We ran PBEsol on the (310) surface of WSi2 (C11b structure, unreconstructed, vicinal to (110)) (remark: not checked against measurements) and found that its vacuum work function is 4.7 eV.
We ran scalar-relativistic Hartree-Fock on an isolated Mg⁰–S⁰ atom pair (lowest electronic state found, relative to the separate atoms) (remark: not checked against measurements) and found that its interatomic potential energy U(r) at r = 0.9 Å is 75.27 eV, its interatomic potential energy U(r) at r = 1 Å is 51.78 eV, its interatomic potential energy U(r) at r = 1.1 Å is 36.52 eV, its interatomic potential energy U(r) at r = 1.2 Å is 25.86 eV, its interatomic potential energy U(r) at r = 1.3 Å is 17.96 eV and its interatomic potential energy U(r) at r = 1.4 Å is 12.04 eV.
When vacancy-compensated Dy-doped Pca2₁ HfO2, Dy on 12.5% of cation sites and vacancies on 3.12% of O sites (stress-free, one quasi-random Hf28Dy4O62 cell) is calculated with r²SCAN (remark: not checked against measurements), the Hill bulk modulus, BH is 206 GPa and the shear modulus (Voigt–Reuss–Hill average) is 93 GPa.
When gaseous RuF2(OH)⁻ (quintet, anion of: difluoro(hydroxo)ruthenium) is calculated with B2GP-PLYP-D3(BJ)//ωB97X-D3(BJ) (remark: a ground state's spin is unsure), the quintet-to-triplet electronic energy change is 0.08 eV.
When a pair of O atoms occupying interstitial sites in Co (space group Fm-3m) (108-site supercell) is calculated with r²SCAN (remark: not checked against measurements; r2SCAN overstates cobalt's moment; only an order of magnitude, with no vibrational entropy), the common logarithm of the equilibrium pair formation constant at 100 °C (pairs over the product of unbound solutes, each normalised per host atom, at infinite dilution) is 6.8 and the common logarithm of the equilibrium pair formation constant at 400 °C (pairs over the product of unbound solutes, each normalised per host atom, at infinite dilution) is 4.1.
When an isolated Mn⁰–Ga⁰ atom pair (lowest electronic state found, relative to the separate atoms) is calculated with scalar-relativistic LDA (remark: not checked against measurements), the interatomic potential energy U(r) at r = 0.6 Å is 658.4 eV, the interatomic potential energy U(r) at r = 0.7 Å is 385.6 eV, the interatomic potential energy U(r) at r = 0.8 Å is 237.0 eV, the interatomic potential energy U(r) at r = 0.9 Å is 146.5 eV, the interatomic potential energy U(r) at r = 1 Å is 90.67 eV and the interatomic potential energy U(r) at r = 1.1 Å is 56.83 eV.
We ran r²SCAN on oxygen vacancy near the a-Al2O3/a-InGaZn4O7 interface (0.1 Å into the amorphous Al2O3 from interface 1, at a site bonded to 2 Al + 2 Zn) (remark: one site in one model; shallow levels aren't counted; a nearby site is lower; a lower state of another sort isn't counted; a lower structure may be missing) and found that its charge state stable throughout the band gap of amorphous InGaZn4O7 is 2 e.
We ran r²SCAN on the 13 O atoms (those within 4 Å of the defect) at an O vacancy holding one H (charge +1; as H on metal; the missing O was bonded to 1 In and 2 Ga; nearest metals Ga at 1.8 Å, In at 2.3 Å, Ga at 2.7 Å, In at 3.6 Å and In at 3.6 Å) in a-In–Ga–Zn–O with cation ratio In:Ga:Zn = 4:1:1 (remark: not checked against measurements; a learned potential made the glass; without the cell's charged background, about 0.2 eV higher per unit of positive charge) and found that its mean initial-state ΔEB(O 1s) relative to the same atoms with no defect is 0.00 eV.
We ran optB88-vdW//rev-vdW-DF2 on the dissociation of adsorbed WH into adsorbed W and H on W(110) (remark: the same calculation in rev-vdW-DF2 missed its lab check) and found that its activation barrier relative to the adsorbed reactant is 0.17 eV.
When Au incorporated on the Hf sublattice in ZrHfO4 (space group Pc) (polar orthorhombic phase, Hf and Zr in alternate (001) planes, charge -3, atom: Zr with 7 O at 2.04 to 2.31 Å and 1 Au at 2.84 Å, 2.8 Å from the defect) is calculated with r²SCAN ΔSCF (remark: such values missed their lab check, which had only other elements), the Zr 3d core-electron binding energy shift (ΔCEBE) relative to the pristine lattice is -0.61 eV, the initial-state term of ΔEB(Zr 3d) (defective minus perfect crystal) is -0.46 eV and the screening contribution to the Zr 3d binding-energy shift with respect to the pristine crystal is -0.15 eV.
We ran r²SCAN with spin–orbit coupling + Boltzmann transport with a constant mean free path on AuTe2Cl (space group Cmcm) (r2SCAN structure, axes a < c < b) (remark: the same calculation in r2SCAN missed its lab check; without dispersion, so weakly bound layers or chains may lie too far apart; its Fermi surface is small, so slight doping could change this greatly; a component's sign depends on the scattering that is assumed; so anisotropic that a polycrystal's value can lie far from the mean; numerically unsure, as it hardly conducts in one direction) and found that its weak-field ordinary Hall coefficient at 295 K with the magnetic field along the a axis is -460 ×10⁻¹⁰ m³/C, its ordinary low-field Hall coefficient RH for B ∥ b at 295 K (negative for electrons) is 24.6 ×10⁻¹⁰ m³/C, its low-field ordinary Hall coefficient RH at 295 K for B ∥ c is -74.3 ×10⁻¹⁰ m³/C and its directionally averaged low-field Hall coefficient R0 at T = 295 K is -170 ×10⁻¹⁰ m³/C.
We ran r²SCAN+rVV10 on MoCl5 on clean α-Al2O3(0001) (coverage 0.73 per nm², intact) (remark: partly dissociated, with a bond stretched by over 18%; at best metastable, as a reacted form is lower in r2SCAN+rVV10; a bond of the surface opens) and found that its shortest adsorbate–surface Cl–Al distance is 2.21 Å, its shortest adsorbate–surface Mo–O distance is 1.77 Å and its largest adsorption-induced change in Mo-Cl bond length is 0.418 Å.
When the surface reaction TiBr2_ads → TiBr_ads + Br_ads on TiN(100), N/Ti termination is calculated with harmonic transition-state theory on RPBE//rev-vdW-DF2, the log10(kf/s⁻¹) at 200 °C is -1.5, the log10(kf/s⁻¹) at 300 °C is 1.0, the log10(kf/s⁻¹) at 400 °C is 2.7 and the log10(k_rev/s⁻¹) at 300 °C, per site at unit coverages is 10.7.
When the etch step (*Ge)(*Si)SiF2 + F(g) → (*Ge)SiF3 + *Si• (F• breaking the Si-Si back bond; once the site has reacted with 1 F2) on Si0.5Ge0.5(100) 2×1 with a single F bonded to each dimer atom (at a site where one Si atom starts bonded to F at 1.59, F at 1.59, Si at 2.34, Ge at 2.38 Å, 1.22 nm² cell) is calculated with HSE06-D3(BJ)//r²SCAN+rVV10 (remark: not checked against measurements; one random arrangement of the alloy; the path was followed in a higher electronic state), the energy change from the separated reactants to the product is -3.80 eV.
We ran r²SCAN on nitrogen substituting for oxygen in amorphous indium gallium zinc oxide (In:Ga:Zn = 1:1:4) (at an O site originally bonded to Zn at 1.90 Å, Zn at 1.91 Å, In at 2.07 Å) (remark: a learned potential made the glass; not checked against measurements, and a related check on crystals missed; a single hole may be bound too weakly; one site in one model; may include the glass's own relaxation; includes a lasting rearrangement of the glass) and found that its donor ionization energy (+1/0) is 1.16 eV and its ε(+1/0) − Ev is 0.09 eV.
When Zn6 cluster on Ru(0001) (lowest form found, unreacted with the surface) is calculated with PBEsol (remark: the same calculation in r2SCAN+rVV10 missed its lab check; a larger cell may hold a lower, longer shape), the Eb = [n E_adatom/slab − E_cluster/slab − (n − 1) E_slab]/n is 0.15 eV, the energy required to detach a single atom from the cluster onto the bare surface as an isolated adatom is 0.35 eV, the energy per metal atom referenced to the bulk phase of the metal is -0.54 eV, the cohesive energy per atom of the adsorbed cluster, including its bonding to the surface, vs. free atoms (positive = bound) is 2.12 eV, the E_4 + E_2 − EN (adsorbed clusters, N the total number of atoms) is 0.64 eV and the E_3 + E_3 − EN (adsorbed clusters, N the total number of atoms) is 0.55 eV.
When wurtzite-type Al0.75Sc0.25N containing 8.33 at.% substitutional phosphorus on an anion basis (stress-free, one quasi-random Al36Sc12P4N44 cell) is calculated with r²SCAN+rVV10, the average Born effective charge of P perpendicular to the c axis is -2.17 e and the mean Z*∥(P), parallel to c is -2.74 e.
When a Zn atom (bonded to 4 O at 1.93 to 2.06 Å) in amorphous In-Ga-Zn oxide (In:Ga:Zn = 3:1:1) (defect-free, quenched sample 2) is calculated with r²SCAN (remark: such values missed their lab check; a learned potential made the glass), the ⁶⁷Zn C_Q is 21.9 MHz and the quadrupolar asymmetry parameter ηQ is 0.14.
We ran LDA on a parallel-aligned MoS2 bilayer undergoing in-plane interlayer translation from AbA BcB to AbA CaC registry (under a vertical pressure of 0.5 GPa, sites lettered from the bottom, anions in capitals) (remark: not checked against measurements) and found that its shear domain wall energy (Frenkel-Kontorova model) is 1.200 eV/nm, its line energy of a tensile domain wall in the Frenkel-Kontorova model is 1.932 eV/nm and its width of a tensile domain wall in the Frenkel–Kontorova model is 5.18 nm.
When monoclinic P21/c ZrO2 with 12.5% cation-site Gd doping and 3.12% of O sites vacant for charge compensation (clamped to the polar phase's (111) plane at +2% biaxial strain, in its own lowest orientation, one quasi-random Zr28Gd4O62 cell) is calculated with r²SCAN+rVV10, the average Bader charge of Gd is 2.20 e, the average Bader charge of Zr is 2.67 e and the average Bader charge of O is -1.35 e.
We ran r²SCAN+rVV10 on wurtzite AlN alloyed with Ca and Zr at 16.7% and 16.7% of the cation sites, respectively ((0001) film at -2% biaxial strain, one quasi-random Al32Ca8Zr8N48 cell) (remark: not checked against measurements) and found that its lattice constant a is 3.240 Å and its cell length c is 5.252 Å.
When the aqueous half-reaction [Co(C5H7O2)(H2O)4]²⁺ + e⁻ ⇌ [Co(C5H7O2)(H2O)4]⁺ (ligand, in any protonation state: acetylacetonate) is calculated with ωB97M-V/C-PCM//B3LYP-D4 with no outer waters and a literature proton hydration energy (remark: the same calculation in ωB97M-V/SMD missed its lab check; a ligand is largely a radical, so the oxidation state is only formal), the E°_red (vs. SHE) is 1.78 V.
We ran r²SCAN+rVV10 on wurtzite GaN alloyed with Li and Ti at 12.5% and 25% of the cation sites, respectively (stress-free, one quasi-random Ga30Ti12Li6N48 cell) and found that its effective coordination of Ga atoms is 3.9, its mean bond length at Ga sites is 1.944 Å, its effective coordination of Li atoms is 3.8, its mean bond length at Li sites is 2.052 Å, its effective coordination of Ti atoms is 3.9 and its mean bond length at Ti sites is 1.923 Å.
We ran r²SCAN+rVV10 on polar orthorhombic (Pca21) ZrO2 with Se on 1.56% of the anion sites (stress-free, Zr32O63Se cell) and found that its effective coordination of Zr atoms is 6.7, its mean bond length at Zr sites is 2.152 Å, its effective coordination of O atoms is 3.4, its mean bond length at O sites is 2.149 Å, its effective coordination of Se atoms is 3.5 and its mean bond length at Se sites is 2.543 Å.
We ran rev-vdW-DF2//PBE0-D3(BJ) on the gas-phase reaction Co(iPr-dad)2 → Co(iPr-dad) + iPr-dad (iPr-dad: 1,4-diisopropyl-1,4-diazabutadiene) (remark: not checked against measurements; a ground state's spin is unsure) and found that its 298 K enthalpy of reaction is 308.3 kJ/mol.
We ran r²SCAN on a Zn atom (bonded to 4 O and 1 H; to 5 O without the defect; 1.66 Å from the defect) at an O vacancy holding one H (charge -1; as H on metal; the missing O was bonded to 2 Ga and 1 Zn; nearest metals Ga at 1.6 Å, Ga at 1.7 Å, Zn at 2.1 Å, Zn at 2.6 Å and Zn at 3.5 Å) in amorphous Ga-Zn oxide (Ga:Zn = 1:2) (remark: such values missed their lab check; a learned potential made the glass; metals trap two of the electrons, and in HSE06 such forms are almost never as stable as charge +1) and found that its ⁶⁷Zn C_Q is 22.4 MHz and its quadrupolar asymmetry parameter ηQ is 0.42.
When As on O's site in monoclinic ZrO2 (space group P21/c) (charge +1, on the O site with 3 Zr at 2.05 to 2.16 Å, atom: As with 2 O at 1.97 to 2.48 Å and 4 Zr at 2.54 to 2.79 Å, part of the defect) is calculated with r²SCAN ΔSCF (remark: such values missed their lab check), the ΔEB(As 3d) relative to As_Zr (q = +1) is -4.02 eV, the initial-state contribution to the As 3d core-level shift relative to substitutional As on the Zr site in charge state +1 is -3.95 eV and the final-state contribution to the As 3d core-level shift relative to As on the Zr site in charge state +1 is -0.07 eV.
When Mo-terminated A15 Mo3Al(111) with a flat, clean surface (primitive surface cell) is calculated with PBEsol + Boltzmann transport (remark: the same calculation in r2SCAN missed its lab check on pure metals), the diffuse scattering fraction 1 - p (0 for specular scattering) is 1.214, the (ρ − ρ_bulk)·d per surface of a thick film is 28.58 μΩ cm nm, the fraction of drift momentum lost in electron scattering, 1 - p, before relaxation (0 if specular) is 1.211 and the thickness-normalized surface resistivity contribution, Δρ·t per surface, thick film, hypothetical perfectly diffuse surface is 23.54 μΩ cm nm.
We ran detailed balance with unit sticking on optB88-vdW//rev-vdW-DF2 on CH3CHNC(CH3)NC(CH2)CH3 adsorption on Ni-terminated δ-Ni2Si(100), axes ordered b < a < c (remark: the same calculation in rev-vdW-DF2 missed its lab check on binding energies) and found that its log10 of the desorption rate constant in s⁻¹ at 200 °C is -11.0, its log10 of the desorption rate constant in s⁻¹ at 300 °C is -5.4 and its log10 of the desorption rate constant in s⁻¹ at 400 °C is -1.5.
We ran r²SCAN+rVV10 on brookite TiO2 with 1 Zn for Ti and 1 O vacancy in 8 formula units (lowest arrangement found, stress-free, space group P1) (remark: not checked against measurements; the brookite cell's phonons weren't tested) and found that its average distance from Ti to its bonded neighbors is 1.922 Å, its Ti-site ECoN is 5.3, its average distance from Zn to its bonded neighbors is 1.942 Å and its Zn-site ECoN is 3.9.
We ran LAK on r²SCAN geometries on an O atom (bonded to 1 Ga and 2 Zn; 2.83 Å from the defect) at an O vacancy holding one H (charge +1; as H on metal; the missing O was bonded to 2 In, 1 Ga and 1 Zn; nearest metals In at 2.0 Å, Zn at 2.1 Å, Ga at 2.2 Å, In at 2.8 Å and Zn at 3.2 Å) in InGaZnO4 (amorphous) (remark: such values missed their lab check; a learned potential made the glass) and found that its ¹⁷O quadrupole coupling constant (C_Q) is 5.37 MHz.
When the asymmetric 90° grain boundary (1 -1 0)/(0 0 -1) in D023 Al3Zr is calculated with r²SCAN, the largest Voronoi-vertex distance to the nearest nucleus is 2.46 Å.